Computed values

Compound	Symmetry	Functional	Shear modulus μ [GPa]	Young's modulus [GPa]
Ti₄SiC₂	Cmcm	r²SCAN	123	304